Simulation summary

Crystal  Space group  Case  Theory  Remark  Result
the reaction HfCp2Cl2* → HfCp2Cl* + Cl* on Si-terminated HfSi(210) (axes b < c < a)  -  -  rev-vdW-DF2  this method puts whole depositions too far uphill  reaction energy (each species adsorbed separately) 0.03 eV
reaction Al(CH3CH(CH2)CH3)3Cl* + Ni(tmeda)Cl* → Ni(CH3CH(CH2)CH3)(tmeda)Cl* + Al(CH3CH(CH2)CH3)2Cl* on Al-terminated NiAl(100)  -  tmeda: tetramethylethylenediamine  r2SCAN+rVV10//rev-vdW-DF2  this method puts whole depositions too far uphill  reaction energy (each species adsorbed separately) 2.29 eV
hydroxylated m-HfO2(001) surface with 7.6 nm⁻² of bridging OH  -  reaction O-H* + O-Ta(NMe2)4* → (O)2Ta(NMe2)3* + HNMe2 (later ligand exchange; following O-H* + Ta(NMe2)5 → O-Ta(NMe2)4* + HNMe2; the grafted Ta is bonded to two O and one OH of the surface), cell area 1.06 nm²  r2SCAN+rVV10  this method missed its lab check on barriers; a higher saddle may lie on the way; other bonds change too; the path ends above the lowest product, and the step's own rise may be far lower  overall barrier (largest rise from any state to a later one, desorption included) 0.90 eV
V2AlC  P63/mmc  Mo migration by the vacancy mechanism, on Al's site, paired with a vacancy of Al  RPBE on r2SCAN geometries  not checked against measurements; activation energies built on it missed their lab check  migration barrier (within the (001) plane) 1.17 eV; top of the highest hop in which the guest moves (above the lowest guest-vacancy pair) 1.17 eV
interstitial H in non-crystalline In-Ti oxide of metal ratio In:Ti = 5:1  -  N = 155 atoms, sample 2  HSE06 hybrid DFT  a learned potential made the glass; not checked against measurements; the RPA puts such levels lower in energy  transition level below conduction band (+1/-1, between each charge's most stable site, counting only the hydride at -1) -1.00 eV; transition level below conduction band (+1/-1, between each charge's most stable site) -0.47 eV
In-Ga-Zn oxide (amorphous, 5:1:6 metal atomic ratio)  -  O atom (bonded to 4 In; 3.99 Å from the defect) at interstitial H (charge +1; as a hydroxyl; nearest metals Zn at 2.4 Å, Ga at 2.5 Å, In at 2.7 Å, In at 2.7 Å and In at 3.0 Å)  LAK on r2SCAN geometries  such values missed their lab check; a learned potential made the glass; includes a lasting rearrangement of the glass  quadrupole coupling C_Q of ¹⁷O 1.79 MHz
reaction Al(CH3CH(CH2)CH3)(dmap)* → Al(dmap)* + CH3CH(CH2)CH3* on Al/Cu-terminated η2-CuAl(001) (axes b < c < a)  -  dmap: 1-dimethylamino-2-propoxide  r2SCAN+rVV10//rev-vdW-DF2  the same calculation in rev-vdW-DF2 missed its lab check  activation barrier from the adsorbed reactant 0.87 eV
the reaction Ru(hfac)2(CO)2* + H* → Ru(hfac)(CO)2* + Hhfac* on Ru(0001) precovered with 5.0 H per nm²  -  1.59 nm² cell, Hhfac: hexafluoroacetylacetone (enol), hfac: hexafluoroacetylacetonate  optB88-vdW//rev-vdW-DF2  the same calculation in rev-vdW-DF2 missed its lab check on clean surfaces' barriers; the layer rearranges into a higher form than its reference, and a lower one may exist; the search may have missed a lower arrangement of the layer; DFT didn't follow the whole path; the clean surface's cell may differ in width; the clean surface's value is doubtful  energy of the transition state less that on the clean surface, both relative to the gas -0.43 eV
OH adsorbed on hydroxylated monoclinic ZrO2(001), with 7.5 bridging OH per nm²  -  coverage 0.93 per nm², intact  r2SCAN+rVV10  -  deformation energy of the surface 0.51 eV; deformation energy of the adsorbate 0.01 eV; interaction energy of the deformed adsorbate and surface -1.95 eV; nonlocal dispersion term of the adsorption energy -0.13 eV; zero-point energy change on adsorption 0.13 eV; highest harmonic wavenumber of the adsorbate 3791 cm-1
beta-gallium oxide  -  substitutional Pb on the Ga site, charge 0, spin 1/2, on the Ga site with 6 O at a mean 2.00 Å, about Cs symmetry, nucleus: O with 3 Ga at 1.87 to 2.07 Å and 1 Pb at 2.28 Å, 2.28 Å from the atom with the most spin  r2SCAN on HSE06 geometries  this charge is never the stable one  quadrupole coupling eQVzz/h of ¹⁷O -2.53 MHz; net spin on the atom (in its Voronoi cell) 0.085 electrons
amorphous Ga-Zn oxide (Ga:Zn = 1:2)  -  Zn atom (bonded to 3 O at 1.86 to 1.93 Å), defect-free, quenched sample 5  r2SCAN with semicore states  such values missed their lab check; a learned potential made the glass  quadrupole coupling C_Q of ⁶⁷Zn 58.4 MHz
monoclinic (P21/c) HfO2 with Tb on 6.25% of the cation sites and compensating vacancies on 1.56% of the O sites  -  stress-free, one quasi-random Hf30Tb2O63 cell  HSE06 hybrid DFT  -  mean static permittivity (at fixed strain) 16.8; lowest principal static permittivity (at fixed strain) 14.5; middle principal static permittivity (at fixed strain) 17.2; highest principal static permittivity (at fixed strain) 18.8
1,3-cyclohexadiene on CO-precovered Mo(110), 10.7 CO per nm²  -  1.12 nm² cell, chd: 1,3-cyclohexadiene  rev-vdW-DF2  -  net Bader charge on the adsorbate 0.38 e; work function change on adsorption -1.18 eV; highest harmonic wavenumber of the adsorbate 3103 cm-1
(101) surface of α-cristobalite SiO2 with a single-silanol density of 4.9 nm⁻²  -  C atom (in C6H17N3Zr; bonded to 2 H, N and Zr) of the adsorbed product of the step O-Zr(NMe2)3* + O → O-Zr(NMe2)2(NMeCH2)* + OH (earlier: Zr(NMe2)4 binds at O-H and loses NMe2 as HNMe2), surface coverage 0.61 nm⁻²  r2SCAN+rVV10  the product may have lower forms  shortest bond length C-H 1.08 Å; longest bond length C-H 1.09 Å; bond length C-N 1.37 Å; bond length C-Zr 2.55 Å; height above the adsorbate-free surface's top heavy atom 3.0 Å
gaseous InMe(SiMe3)  -  name: methyl(trimethylsilyl)indium  binary-encounter-Bethe (BEB) theory on G0W0 levels//ωB97X-D3(BJ)  this method missed its lab check  peak total electron-impact ionization cross section 22.1 Å²
α-Al2O3  R-3c  F on O's site next to Mg on Al's site, charge -1, spin 1/2, about C1 symmetry, nucleus: F with 1 Al at 1.73 Å and 1 Mg at 1.94 Å, part of the defect, 2.62 Å from the atom with the most spin  r2SCAN on HSE06 geometries  this charge is never the stable one  net spin on the atom (in its Voronoi cell) 0.161 electrons
amorphous In-Ga-Zn oxide (In:Ga:Zn = 1:3:6)  -  O atom (neighbours Ga at 1.83 Å (which has 4 O), Zn at 1.89 Å (4 O), In at 2.08 Å (3 O); 3.51 Å from the defect) at an O vacancy holding one H (charge 0; as H on metal; the missing O was bonded to 4 Zn; nearest metals Zn at 1.8 Å, Zn at 2.2 Å, Zn at 2.8 Å, Zn at 2.9 Å and In at 3.4 Å)  HSE06 on r2SCAN geometries  a learned potential made the glass; it may ionize in a larger cell; this form is never the stable one in HSE06  net s spin on the atom (in its PAW sphere) 0.012 electrons; net p spin on the atom (in its PAW sphere) 0.059 electrons
F⁻-induced scission of the Ge–O bond of GeF3-OSi(OH)3 (a model cluster for Ge silicate) in water  -  associative alternative to the lowest reaction path identified, at 1 M etchant with 3 more explicit waters  ωB97M-V/C-PCM//B3LYP-D4  this method missed its lab check; rough, as a constrained structure stands in for a saddle  Gibbs energy barrier at 25 °C (largest rise from the reactants or any minimum reached first) 36.0 kJ/mol
V_O defect in the interface region of a-La2O3 on a-SiO2  -  5.9 Å into the amorphous SiO2 from interface 1, total charge 0, reaction: Si-Si + HF → Si-F + H-Si  r2SCAN + transition-state theory with a kT/h prefactor  one path at one site in one model; an end point may not be fully relaxed; not checked against measurements  log10 of the zero-point-corrected forward rate per second (at 125 °C) 2.7; log10 of the zero-point-corrected forward rate per second (at 400 °C) 7.1; log10 of the zero-point-corrected reverse rate per second (at 125 °C) -21.2; log10 of the zero-point-corrected reverse rate per second (at 400 °C) -7.0
zinc-blende silicon carbide  -  substitutional Ag on the Si site, total magnetic moment 2 μB for q = -1 and 1 μB for q = -2  DD-r2SCAN  the spin is unsure; such values missed their lab check  vertical emission energy if radiative (electron capture at charge -1) 0.09 eV; vertical photoionization energy (electron release from charge -2) 0.63 eV; vertical emission energy if radiative (hole capture at charge -2) 1.97 eV; vertical photoionization energy (hole release from charge -1) 2.51 eV
In-Ga-Zn oxide (amorphous, 2:3:1 metal atomic ratio)  -  O atom (bonded to 1 In, 1 Ga and 2 Zn; 2.90 Å from the defect) at an O vacancy holding one H (charge +1; as H on metal; the missing O was bonded to 2 Ga and 1 Zn; nearest metals Ga at 1.7 Å, Zn at 2.2 Å, Ga at 2.2 Å, Zn at 2.8 Å and Ga at 3.2 Å)  LAK on r2SCAN geometries  such values missed their lab check; a learned potential made the glass; includes a lasting rearrangement of the glass  quadrupole coupling C_Q of ¹⁷O 2.98 MHz
surface step SiI2OC(CH3)(CHC(CH3)(O))* → acac* + SiI2* on the Ni/Si-terminated NiSi(010) surface (axes b < a < c)  -  acac: acetylacetonate  harmonic transition-state theory on optB88-vdW//rev-vdW-DF2  the same calculation in rev-vdW-DF2 missed its lab check on barriers; the saddle has no imaginary mode on a rigid slab; the barrier may be too low, as DFT didn't follow the whole path  log10 of the forward rate constant in s⁻¹ (200 °C) 3.8; log10 of the forward rate constant in s⁻¹ (300 °C) 5.4; log10 of the forward rate constant in s⁻¹ (400 °C) 6.5; log10 of the backward rate constant in s⁻¹ (300 °C, per site at unit coverages) -0.8
germanium dangling bond with two Si back-bonds and one Ge back-bond near the SiO2/Si0.75Ge0.25(001) interface, Si0.75Ge0.25 relaxed  -  1.4 Å into the Si0.75Ge0.25 from interface 1, total charge 0, reaction: Ge• + HF → Ge-F + H  HISS  one path at one site in one model; the released atom ends up bonded, not free; not checked against measurements  energy of the initial state relative to the neutral dangling bond alone and HF in the gas -0.05 eV; energy of the transition state relative to the neutral dangling bond alone and HF in the gas 1.93 eV; energy of the final state relative to the neutral dangling bond alone and HF in the gas 0.63 eV
Ir(CH2CHCH2)(CO)3* dissociation to Ir(CH2CHCH2)(CO)2* + CO* on CO-precovered Ir(211) (7.7 CO nm⁻²)  -  supercell area of 1.82 nm²  optB88-vdW//rev-vdW-DF2  the same calculation in rev-vdW-DF2 missed its lab check on clean surfaces' barriers; an adsorbed state may be short-lived; it may split as it lands  activation barrier from the adsorbed reactant 0.06 eV